Calculated properties

With rev-vdW-DF2, we obtain for the band of the antisymmetric Hf-O stretch of OH bonded to two Hf (4 modes per cell) on aminated m-HfO₂(001) carrying 3.8 μ2-NH₂ and 3.8 μ2-OH per nm² (cell area 1.1 nm²) a mean bond length ⟨r⟩ of the stretching bonds of 2.146 Å.
Calculations on interstitial O in amorphous Ga-Zn-O with an Ga/Zn atomic ratio of 1/2 (averaged over sites, EF = CBM, ½O₂ reference) with HISS (remark: a learned potential made the glass; not checked against measurements, and a related check on crystals missed) yield a formation energy at charge 0 of 0.74 eV and a formation energy at charge -2 of -2.74 eV.
With r2SCAN, we obtain for an O atom (bonded to 4 In; 3.94 Å from the defect) at interstitial H (charge -1; as a hydroxyl; nearest metals In at 2.6 Å, In at 2.6 Å, Zn at 2.8 Å, In at 2.9 Å and Zn at 3.1 Å) in a-In–Ga–Zn–O with cation ratio In:Ga:Zn = 2:1:2 (remark: not checked against measurements; a learned potential made the glass; it may ionize in a larger cell; metals trap two of the electrons, and in HSE06 such forms are almost never as stable as charge +1; without the cell's charged background, about 0.2 eV higher per unit of positive charge; with the core hole its sign may differ) an O 1s binding energy shift in the initial-state approximation, relative to the O mean in the pristine film of 0.19 eV and an initial-state contribution to the O 1s binding energy shift, referenced to the same atom with no defect present of 0.03 eV.
Calculations on the reaction HfI₄(g) + Si₂Cl₆(g) → Hf(SiCl₃)I₃(g) + SiCl₃I(g) with r²SCAN-D4//ωB97X-D3(BJ) (remark: not checked against measurements; an atom bridges the metal and another atom in the product) yield a heat of reaction ΔH at 298 K of 110.5 kJ mol⁻¹.
With r2SCAN, we obtain for Y replacing Si (Y_{Si}) in NiSi₂ (#225) (remark: not checked against measurements) an Y impurity formation energy, referenced to bulk Y and bulk Si of 1.00 eV.
With PBEsol + non-self-consistent spin-orbit coupling on rescaled r²SCAN geometries, we obtain for a substrate-free layer, 1.32 nm thick, parallel to the (110) plane of Al₃Os₂ (#139) (number of atomic layers: 6, T: 300 K, transport axis: [11̄0]) (remark: not checked against measurements) a ballistic Landauer conductance per width of 8.39 G₀/nm, a ballistic conductance per unit area of 0.493 ×10¹⁵ S/m², a ballistic conductance per unit area normalised by its bulk value of 0.890 and a conductivity ratio σ/σ_bulk assuming equal, constant relaxation times of 0.507.
Calculations on the etch step *OH + *OH → *O + H2O(g) (H2O forming from OH and a neighbouring OH; once the site has reacted with 2 HCl) on pristine (111) facet of bixbyite-phase In₂O₃ (1.78 nm² surface cell) with HSE06-D3(BJ)//r²SCAN+rVV10 yield a calculated thin-slab band gap including surface states at the transition state of 2.38 eV, a calculated gap between the highest occupied and lowest unoccupied levels of the thin slab, surface states included, after the step and loss of any gaseous product of 2.35 eV, a highest occupied orbital energy ε_HOMO of the slab relative to E_vac (post-step, any volatile product removed) of -7.64 eV and a lowest unoccupied eigenvalue of the reacted slab, referenced to the vacuum level, with no gas-phase products present of -5.28 eV.
Calculations on an O atom (bonded to 2 In and 1 Ga; 1.66 Å from the defect) at interstitial H (charge +1; as a hydroxyl; nearest metals In at 2.4 Å, Ga at 2.4 Å, Ga at 2.5 Å, In at 2.6 Å and In at 3.8 Å) in amorphous ternary oxide containing indium and gallium in a mole ratio of 1 to 1 with HSE06 on r²SCAN geometries (remark: such values missed their lab check; a learned potential made the glass; the sign means little, as η is near 1) yield an oxygen-17 quadrupolar coupling C_Q of -4.12 MHz.
Calculations on vanadium replacing Si next to Sc replacing Si in 4H-CSi (#186) (4H polytype, charge +1, spin 1/2, on the quasi-cubic site of Si and the quasi-cubic site of Si, about C1 symmetry, nucleus: Si with 4 C at 1.86 to 1.88 Å, 1.86 Å from the atom with the most spin, mean of 2 alike) with r²SCAN on HSE06 geometries (remark: the isotropic part lacks core polarization) yield a ²⁹Si a_iso of 25.4 MHz and a ²⁹Si anisotropic hyperfine parameter b (with A∥ = a + 2b) of -0.64 MHz.
With optB88-vdW//rev-vdW-DF2, we obtain for the reaction CCO* → C2* + O* on Rh(100) (remark: not checked against measurements) an energy change of the surface reaction, each species adsorbed on its own of 1.02 eV.
Calculations on the reaction Si-N + CH3OH → Si-OCH3 + H-N of one molecule with one Si-N bond in Si₂N₂O in the amorphous state (at one 1.74 Å Si–N bond selected for a low-energy product, attacked Si coordinated by 1 O and 3 N, leaving N by 3 Si at 115° and 121° to that bond) with r²SCAN+rVV10 (remark: a learned potential made the glass; the attacked bond doesn't fully break) yield a ZPE correction to the TS energy (relative to the gas-phase molecule and the empty glass) of -0.01 eV and a ΔE_ZPE for the reaction (starting from the free gas and the empty glass) of 0.13 eV.
Calculations on an O atom (bonded to 2 Ga and 1 Zn; 3.86 Å from the defect) at an O vacancy (charge +2; the missing O was bonded to 4 Zn; nearest metals Zn at 2.2 Å, Zn at 2.5 Å, Zn at 2.6 Å, Ga at 3.3 Å and Ga at 3.6 Å) in a-In–Ga–Zn–O with cation ratio In:Ga:Zn = 1:1:2 with r2SCAN (remark: such values missed their lab check; a learned potential made the glass) yield an oxygen-17 quadrupolar coupling C_Q of 5.45 MHz and an electric-field-gradient (EFG) asymmetry η of 0.47.
With ωB97X-D3(BJ), we obtain for the activated complex in the gas-phase protolytic reaction between BCl₃ and CH₃C(O)OH that yields BCl₂OC(CH₃)(O) and HCl (on the singlet surface) an absolute frequency of the imaginary mode of 330 cm^-1 and a Hirshfeld fragment charge (first reactant) of -0.13 e.
With r²SCAN+rVV10, we obtain for a rearranged hydroxyl-terminated (OH) hexagonal La₂O₃(0001) slab after HF adsorption at 5.0 molecules nm⁻² (1.20 nm² surface cell) (remark: a rebuilt layer, which a real surface needn't reach) a LUMO level of the upper half of the slab relative to vacuum of -1.23 eV.
Calculations on Mo on the Ni site at the coincidence interface between NiAl(110) and O-terminated α-quartz SiO₂(0001) (1 solute per 1.74 nm², 15:8 surface unit cell match, twist angle 30°, SiO₂ strain 2.9% and 0.8%) with RPBE (remark: the same calculation in r2SCAN missed its lab check; an idealized interface, with no sites tried inside the SiO2; the partner has distorted; the conductor would break within itself first; the fracture surfaces are metastable; the bare oxygen-rich face may have a lower form) yield a change in Griffith work of interfacial separation per solute atom (Rice-Wang, negative if embrittling), solute on the NiAl fracture surface of 0.35 eV.
Calculations on CH₃O on Ru(0001) with 9.8 preadsorbed CO per nm² (surface cell area 1.02 nm²) with rev-vdW-DF2 yield a Bader charge on the adsorbate (net) of -0.35 e, a ΔWF on adsorption of -0.38 eV and an upper end of the adsorbate's harmonic vibrational spectrum of 3073 cm^-1.
Calculations on the reaction of Ti(CH₃O)₃Br with CH₃OH to form Ti(CH₃O)₄ and HBr in the gas phase with CCSD(T)//ωB97X-D3(BJ) (remark: the same calculation in ωB97M-V missed its lab check on transition metals' reaction enthalpies) yield a heat of reaction ΔH at 298 K of 36.6 kJ mol⁻¹.
With r²SCAN on HSE06 geometries, we obtain for Sc on Ga's site next to a vacancy of Ga in wurtzite GaN (P63mc) (charge -2, spin 1/2, about C1 symmetry, nucleus: Ga with 4 N at 1.92 to 1.96 Å, 1.92 Å from the atom with the most spin, the higher in isotropic coupling's size of 2 such) a nuclear quadrupole coupling constant (NQCC) of gallium-69 of 13.7 MHz and a net spin within the atom's Voronoi cell of -0.006 electrons.
Calculations on lithium- and yttrium-codoped wurtzite ZnO, with 4.17% and 4.17% of cation sites occupied, respectively (stress-free, single Zn₄₄Li₂Y₂O₄₈ special quasirandom structure, lowest-barrier path found without constraints for polarization reversal in 48 formula units) with LDA (remark: not checked against measurements) yield a ferroelectric switching barrier of 55.8 meV per formula unit.
With r2SCAN, we obtain for an O atom (neighbours Zn at 1.89 Å (which has 4 O), Zn at 2.01 Å (4 O), Zn at 2.02 Å (4 O), In at 2.31 Å (5 O); 3.3 Å from the defect) at an O vacancy (charge +2; the missing O was bonded to 2 In and 2 Zn; nearest metals In at 2.1 Å, Zn at 2.4 Å, In at 2.5 Å, Zn at 2.7 Å and Zn at 2.9 Å) in a-In–Ga–Zn–O with cation ratio In:Ga:Zn = 5:1:3 (remark: such values missed their lab check; a learned potential made the glass; includes a lasting rearrangement of the glass) an oxygen-17 quadrupolar coupling C_Q of 4.26 MHz and an electric-field-gradient (EFG) asymmetry η of 0.64.
Calculations on the gas-phase dissociative electron attachment e⁻ + Mn(OH)(Me-amd) → Mn(Me-amd) + OH⁻ (Me-amd: N,N'-dimethylacetamidinato) with PBE0-D3(BJ)//ωB97X-D3(BJ) (remark: not checked against measurements) yield a thermochemical threshold Eth(0 K) of 2.71 eV.
Calculations on the elementary step AlCl₃(ads) → AlCl₂(ads) + Cl(ads) on NiAl(110) terminated by both Al and Ni, at a 1-dimethylamino-2-propoxide precoverage of 2.4 nm⁻² (1.64 nm² cell, dmap: 1-dimethylamino-2-propoxide) with harmonic transition-state theory on optB88-vdW//rev-vdW-DF2 (remark: the same calculation in rev-vdW-DF2 missed its lab check on clean surfaces' barriers; the layer has a lower arrangement that the search missed; the saddle has no imaginary mode on a rigid slab; the layer rearranges into a higher form than its reference, and a lower one may exist; any barrier to entering the layer is left out; may be too fast, as any rise to the separated fragments isn't counted) yield a log10 γ (reaction probability per gas-phase collision with the surface, no blocking by the layer, 300 °C) of 0.0.
With PBEsol, we obtain for the band of the antisymmetric C-H stretch of CH3 bonded to Si (6 modes per cell) at the reacting site before the step O-SiMe3* + [AlMe2(OiPr)]2 → O-Al2Me3(OiPr)2* + SiMe4 (earlier: SiMe3(NMe2) binds at O-H and loses NMe2 as HNMe2) on (101)-oriented alpha-cristobalite SiO₂ with 4.9 Q3 Si-OH surface sites per nm² (cell area 1.6 nm²) (remark: not checked against measurements; rough, from few k-points) an integrated IR absorption intensity per cell, summed over both in-plane polarisations of 15 km/mol.
With PBEsol, we obtain for the band of the twist of CH2 bonded to C and N (mixed with the wag of CH2 bonded to C and N; 3 modes per cell) at the reacting site after the step N-H* + Hf(NEtMe)4 → N-Hf(NEtMe)3* + HNEtMe on Si(100)-(2×1) with coadsorbed NH₂ and H (one pair per dimer, all NH₂ along one edge of the dimer row) (cell area 1.2 nm²) (remark: not checked against measurements; the product may have lower forms) a per-cell infrared absorption intensity for light polarized normal to the surface of 4.2 km/mol.